DFT results

## SnCl4 adsorbed on Ir(111), with a quarter layer of O in fcc hollows (2×2), coverage 0.98 per nm², intact
rev-vdW-DF2 results
remark: at best metastable, as a reacted form is lower in r2SCAN+rVV10
shortest Sn_ads–Ir_surf bond distance: 2.64 Å